Computed values

Within HSE06-D3(BJ)//r2SCAN+rVV10, the reaction H2Se(g) → SeH* + H* (dissociative adsorption) at the two atoms of one dimer (bare As and bare As) on clean GaAs(001)-c(4×4)β (the dimer is the middle one of its block, 1.28 nm² cell) (remark: r2SCAN+rVV10 missed its lab check on barriers) is found to have a surface reaction barrier from the adsorbed reactant, E_act of 1.12 eV, an ETS relative to separated reactants of 0.79 eV, a ΔE‡_rev of 0.27 eV and an effective energy barrier (largest climb from any state to any later state on the path) of 1.12 eV.
The band of the skeletal bend at CH bonded to Al and two C (mixed with the skeletal bend at CH bonded to two C; one mode per cell) at the reacting site after the step RuCp2 → Ru(C5H5)* + C5H5* on clean Al(111) (1.1 nm² cell) was studied in rev-vdW-DF2 (remark: not checked against measurements; the product may have lower forms), where its out-of-plane IR intensity per cell equals 1.4 km/mol.
A Ga atom (bonded to 5 O; 3.94 Å from the defect) at an O vacancy holding two H (charge 0; as two H on metals; the missing O was bonded to 3 Ga; nearest metals Ga at 1.9 Å, Ga at 2.0 Å, Ga at 2.1 Å, Ga at 3.7 Å and Ga at 3.9 Å) in amorphous indium-gallium oxide (1:5 In:Ga) was studied in r2SCAN meta-GGA (remark: such values missed their lab check; a learned potential made the glass), where its NQCC C_Q for Ga-71 equals -14.4 MHz and its quadrupolar asymmetry parameter ηQ equals 0.81.
Diffusion of titanium-site manganese via titanium vacancies in δ-TiN (path: the lowest for long-range travel) was studied in DFT (PBEsol) (remark: a rival form or path lies close; not checked against measurements), where its volume of migration, defined as +∂Em/∂p equals 7.3 Å³, its strain derivative of the migration barrier for biaxial strain in the (001) plane (tensile positive), minimum over orientations equals -246 meV/%, its biaxial strain sensitivity of the activation energy for migration, (001) plane, tension positive, signed maximum over orientations equals -164 meV/%, its (∂Em/∂ε)_min over orientations, uniaxial stress along [100], tension positive equals -137 meV/% and its highest change in migration barrier per unit tensile strain over all orientations, uniaxial stress along [100] equals -68 meV/%.
The ligand transfer F* + Si(CH3)3(NMe2) → NMe2* + SiF(CH3)3, which hands NMe2 to a top Al atom (originally bonded to 6 F) on α-AlF3(01-12) at its sixfold-coordinated site (1.92 nm² cell) was studied in r2SCAN+rVV10, where its nitrogen-aluminum distance in the transition-state geometry, for the bond that forms equals 1.94 Å, its silicon-fluorine distance in the transition-state geometry, for the bond that forms equals 1.88 Å, its silicon-nitrogen distance in the transition-state geometry, for the bond that breaks equals 2.52 Å, its fluorine-aluminum distance in the transition-state geometry, for the bond that breaks equals 3.09 Å and its lower bound on the magnitude of the transition-state imaginary frequency equals 121 cm⁻¹.
An O atom (bonded to 1 In, 1 Ga and 2 Zn; 2.82 Å from the defect) at interstitial H (charge -1; as H on metal; nearest metals Zn at 1.7 Å, Zn at 1.7 Å, Zn at 2.5 Å, Zn at 2.7 Å and In at 3.0 Å) in In-Ga-Zn oxide (amorphous, 2:1:3 metal atomic ratio) was studied in HSE06 on r2SCAN geometries (remark: such values missed their lab check; a learned potential made the glass; usually not the lowest form at this charge; includes a lasting rearrangement of the glass), where its C_Q (e²qQ/h) of ¹⁷O equals 1.95 MHz.
Within ωB97M-V/SMD//B3LYP-D4, the first activated complex in the rupture of the Si–N bond of Si(NHSiH3)2(NH2)–NH2 (a cluster mimicking silicon nitride) by H2PO4⁻ in aqueous medium (3 further explicit waters, etchant at 1 mol/L, associative path; at this point: Si-O forms) is found to have a WBI of the Si–N bond to the leaving group of 0.81, a central Si atomic charge (IAO) of 1.73 e, an IAO charge q(N) of the leaving atom of -0.99 e and a Wiberg bond order of the Si–O bond being formed of 0.17.
the reaction in which H2SO5 in water oxidizes the silicon–germanium bond of the SiGe model cluster Si(GeH3)(OH)2-GeH3 (3 further explicit waters, etchant at 1 mol/L, its parts already together, multistep oxidation) was studied in ωB97M-V/SMD//B3LYP-D4 (remark: this method missed its lab check; ωB97M-V's barriers for Ge and SiGe are far above those from measured etch rates), where its ΔG‡ component at 25 °C from the electronic energy in vacuum equals -2.4 kJ/mol, its solvation part of ΔG_act (continuum model, T = 25 °C) equals 32.3 kJ/mol, its zero-point correction to the Gibbs free energy barrier at 25 °C equals -3.8 kJ/mol, its ΔH_therm contribution to ΔG‡(25 °C) equals 1.0 kJ/mol and its −TΔS contribution to ΔG‡ at 25 °C equals 51.7 kJ/mol.
Within r2SCAN meta-GGA, substitutional F at the O site in a-InGaZnO with In:Ga:Zn = 2:1:2 (at an O site originally bonded to Ga at 1.82 Å, Ga at 1.85 Å, Zn at 1.98 Å) (remark: a learned potential made the glass; not checked against measurements; one site in one model) is found to have a Fermi level, counted upwards from the conduction band minimum, at which the ion takes two electrons and parts into a neutral O vacancy and a distant ion (charge +1) of 0.95 eV.
Sr/W co-substituted HfO2 (monoclinic, P21/c) with cation fractions of 6.25% and 6.25%, respectively (stress-free, one quasi-random Hf28Sr2W2O64 cell) was studied in DFT (PBEsol) (remark: not checked against measurements), where its average ion-clamped dielectric constant ε∞ equals 5.09.
Within PBEsol ΔSCF on HSE06 geometries, a Si atom (bonded to 3 N at 1.71 to 1.79 Å and 1 Se at 2.27 Å; bonded to the added Se; 2.1 Å into the amorphous Si3N4 from the interface at the metal face (0001) of Al0.25Ga0.75N) at an N dangling bond (backed by two Si and one Al) with Se in place of the N (charge 0; 1.4 Å into the amorphous Si3N4 from the interface at the metal face (0001) of Al0.25Ga0.75N) in a stack of Al0.25Ga0.75N capped with Si3N4 on its polar surfaces (remark: atoms' shifts narrowly missed their lab check; one small model of the interface; the frozen core made Si's shifts 12% too large in test molecules) is found to have a silicon 2p binding energy minus its average over the interior of the amorphous Si3N4 lacking the defect of -0.26 eV, an initial-state contribution to the Si 2p core-level shift relative to the mean line position inside defect-free amorphous Si3N4 of 0.04 eV and a total minus initial-state Si 2p BE shift, both measured from the mean line inside the amorphous Si3N4 with the defect absent of -0.30 eV.
the reaction 3 MoH2Cp2(g) + SiCl4(g) + 14 H2(g) → Mo3Si(s) + 15 C2H4(g) + 4 HCl(g) was studied in rev-vdW-DF2 (remark: this method missed its lab check, putting depositions too far uphill), where its electronic contribution to the reaction energy equals 1.66 eV, its thermodynamic driving force as ΔG of reaction at 200 °C, each gas at 1 bar equals 0.27 eV, its thermodynamic driving force as ΔG of reaction at 300 °C, each gas at 1 bar equals -0.42 eV and its thermodynamic driving force as ΔG of reaction at 400 °C, each gas at 1 bar equals -1.05 eV.
Within HSE06 ΔSCF on r2SCAN+rVV10 geometries, a C atom (in C4HF6; bonded to 2 C and F) of reacted hexafluorobutadiene (turned into C4HF6 (with H from the slab, on Hf and O)) on hydroxylated monoclinic HfO2(001), with 7.6 bridging OH per nm² (coverage 0.95 per nm²) (remark: its lab check passed, but had no case like this; other products may be lower) is found to have a C 1s core-level binding energy (CLBE, from the surface's pre-adsorption vacuum level, aligned to one measured peak) of 293.35 eV.
Within DD-PBE0 on HSE06 geometries, a La_Zr-Ti_Hf pair in ZrHfO4 (Pc) (polar orthorhombic phase, Hf and Zr in alternate (001) planes, charge -2, spin 1/2, about C1 symmetry, nucleus: O with 1 Ti at 1.92 Å, 1 Hf at 2.03 Å and 1 La at 2.40 Å, 1.92 Å from the atom with the most spin) is found to have an isotropic ¹⁷O hyperfine constant A_iso of 4.61 MHz, an anisotropic ¹⁷O hyperfine coupling constant b (A∥ = a + 2b) of -1.23 MHz, a ¹⁷O quadrupolar coupling constant CQ of 1.14 MHz and a N↑ − N↓ in the atom's Voronoi cell of 0.001 electrons.
the reaction 2 NiCp(NO)(g) + 3/2 [AlCl3]2(g) + 15/2 H2(g) → Ni2Al3(s) + 2 CpH(g) + N2(g) + 9 HCl(g) + 2 H2O(g) was studied in RPBE//rev-vdW-DF2 (remark: this method missed its lab check, putting depositions too far uphill), where its electronic contribution to the reaction energy equals 2.48 eV, its thermodynamic driving force as ΔG of reaction at 200 °C, each gas at 1 bar equals 0.42 eV, its thermodynamic driving force as ΔG of reaction at 300 °C, each gas at 1 bar equals -0.09 eV and its thermodynamic driving force as ΔG of reaction at 400 °C, each gas at 1 bar equals -0.58 eV.
Within ωB97M(2) with measured sublimation enthalpies and rev-vdW-DF2's formation energy of the solid, the reaction Ti(N(CH3)2)2Cl2(g) + 4 SiH3N(CH3)2(g) → TiSi2(s) + 6 CH3NCH2(g) + 2 SiH3Cl(g) + 6 H2(g) (remark: the same calculation in ωB97M-V missed its lab check) is found to have a reaction enthalpy at 298 K of 7.60 eV.
One impact of a neutral 75 eV Ar atom on Br/Si(100)-(2×1) (two Br per dimer, one on each atom) (incident along the normal, aimed at a point 0.1 Å from the highest atom, which is Br, on a line that passes 0.10 Å from Br 2.1 Å above the top and 0.70 Å from Si at the top, slab at 0 K, depths below the host's highest atom, negative above it) was studied in r2SCAN molecular dynamics (remark: one trajectory, not a mean), where its PE gain (t = 25 fs) equals 10.21 eV, its PE gain (t = 33.2 fs) equals 5.83 eV, its PE gain (t = 42.1 fs) equals 8.91 eV, its PE gain (t = 83.1 fs) equals 29.93 eV and its PE gain (t = 544.6 fs) equals 27.51 eV.
The recoil ejection of MoF3S from the surface of monolayer MoS2 with 2.9 F per nm² added (kick along the outward normal to the group MoF3S as a whole, which has 1 Mo-S bond to the surface and whose Mo lies 1.57 Å below the highest atom, 1.40 nm² cell at 0 K, one trajectory after a recoil of 2.295 eV) was studied in r2SCAN molecular dynamics, where its spin magnetic moment within the atom-centered spheres of the MoF3S at 37.46 fs into the trajectory equals 0.00 Bohr magnetons, its spin magnetic moment within the atom-centered spheres of the MoF3S at 83.23 fs into the trajectory equals 0.53 Bohr magnetons and its spin magnetic moment within the atom-centered spheres of the MoF3S at 158.42 fs into the trajectory equals 0.96 Bohr magnetons.
Mn_i in cubic Al4Sb3As (P-43m) (an ordered alloy) was studied in HSE06 hybrid DFT (remark: a lower state may be missing; this method missed its lab check), where its q_max (stable charge states) equals 2 e and its lowest stable charge state equals 0.00 e.
Within DD-PBE0 on HSE06 geometries, a Ca_Y-N_O pair in C-type Y2O3 (charge -1, spin 1/2, on the Y site with 6 O at a mean 2.28 Å, about C1 symmetry, nucleus: O with 3 Y at 2.21 to 2.27 Å and 1 Ca at 2.38 Å, 3.05 Å from the atom with the most spin) is found to have an isotropic ¹⁷O hyperfine constant A_iso of -3.89 MHz, an anisotropic ¹⁷O hyperfine coupling constant b (A∥ = a + 2b) of -2.70 MHz, a ¹⁷O quadrupolar coupling constant CQ of -1.15 MHz and a N↑ − N↓ in the atom's Voronoi cell of 0.015 electrons.
A Cl atom (bonded to W) of intact adsorbed WOCl4 on CoSi2(111) without adsorbates, its outer trilayer consisting of one Co plane between two Si planes (coverage 0.91 per nm²) was studied in PBEsol ΔSCF on r2SCAN+rVV10 geometries (remark: its lab check passed, but had no case like this; partly dissociated, with a bond stretched by over 18%; at best metastable, as a reacted form is lower; a charge-transfer final state, so the main line may lie higher), where its Cl 2p3/2 binding energy (referenced to the Fermi level, calibrated to one measured line) equals 198.15 eV.
the reaction SiH3CH3* → CH3* + SiH3* on Ni/Si-terminated NiSi(111) precovered with 1.9 Me-amd per nm² (1.54 nm² cell, Me-amd: N,N'-dimethylacetamidinate) was studied in r2SCAN+rVV10//rev-vdW-DF2 (remark: the same calculation in rev-vdW-DF2 missed its lab check on clean surfaces' barriers; the layer rearranges into a higher form than its reference, and a lower one may exist; the barrier may be too high, as the path starts above the reactants' lowest state; the search may have missed a lower arrangement of the layer; only an estimate, as no saddle converged), where its Ea,rev (from separately adsorbed products) equals 2.34 eV.
Within r2SCAN meta-GGA, Al_Ga near the Al2O3/GaN(0001) interface (0.8 Å into the GaN from interface 1, the Ga face, (0001), of GaN against Al2O3, at a site bonded to 3 N + 1 O) (remark: one site in one model; shallow levels aren't counted) is found to have a charge state with the lowest formation energy at every Fermi level in the GaN gap of 0.00 e.
Within r2SCAN molecular dynamics, the recoil ejection of MoCl from the surface of initially clean Mo(110) surface with Cl at a coverage of 1.2 × 10¹⁴ cm⁻² (kick along the outward normal to the group MoCl as a whole with ligands that it shared with its neighbours, which has 10 Mo-Mo and 2 Cl-Mo bonds to the surface and whose Mo lies 1.92 Å below the highest atom, 0.84 nm² cell at 0 K, one trajectory after a recoil of 9.083 eV) is found to have a MoCl kinetic energy perpendicular to the surface at 155.69 fs of 0.90 eV, a MoCl kinetic energy perpendicular to the surface at 204.81 fs of 0.46 eV and a MoCl kinetic energy perpendicular to the surface at 276.26 fs of 0.26 eV.